Calculated properties

Compound; Symmetry; Theory; Remark; Result
Y5ScAu6; Immm; DFT (r2SCAN); metallic, and in good metals electrons carry most of the heat; "Pugh's ductility index (B/G) 3.20; longitudinal speed of sound 3.64 km/s; vt 1.71 km/s; Debye sound velocity vD 1.92 km/s; Debye temp. 203 K; glass limit of κ_lat 0.49 W/m-K"
monoclinic Sc6ZnP2Se3; No. 12; DFT (r2SCAN); -; "average Bader charge of Sc 1.62 e; average Bader charge of Zn -1.62 e; average Bader charge of P -1.90 e; average Bader charge of Se -1.44 e"
monoclinic CsIn5Br6; No. 12; r2SCAN+rVV10; -; "hole effective mass mh* at 4° to the [101] axis 0.33 m_0; m*h,b 0.67 m_0; hole effective mass mh* at 4° to the [10−1] axis 2.4 m_0"
Hf6InN; R-3; DFT (r2SCAN); -; "Hf 5d partial density of states at the Fermi level per eV per Hf atom 0.86; In 5s partial density of states at the Fermi level per eV per In atom 0.015; In 5p partial density of states at the Fermi level per eV per In atom 0.15; N 2p partial density of states at the Fermi level per eV per N atom 0.10"